Compound	Symmetry	System	Theory	Remark	Result
Co2Ge3O8	C2/m	-	LDA	-	magnetic moment 0.46 μB per atom
ZrPt5As	P4/mmm	silicon at the arsenic position (SiAs), 1/4 substitution	HSE06	-	density of states within about 0.4 eV of the Fermi level 0.286 states/eV per atom
RbLi2AcBi2(11-20) slab	P-3m1	slab thickness = 4.9 Å	MACE-MPA-0 (machine-learned potential)	-	surface energy 0.46 J/m²
Ba2Au3Sn4As	P-4m2	neutral gold self-interstitial (Au_i), supercell size: 30 atoms, reference: pure elements	HSE06	doubtful: it includes the strain energy of another functional's geometry	formation energy 0.47 eV
delafossite copper indium oxide	-	beryllium at the indium position (BeIn), 1/7 substitution	PBEsol	-	computed gap between filled and empty levels 0.000 eV
orthorhombic perovskite lanthanum yttriate	-	calcium at the yttrium position (CaY), 1/8 substitution	HSE06	-	net spin moment of the cell 1 μB
MoOI4	I4/m	-	rev-vdW-DF2	-	formation energy -0.91 eV per atom
Ta2NbMoB4	Amm2	-	HSE06	-	density of states within about 0.4 eV of the Fermi level 0.259 states/eV per atom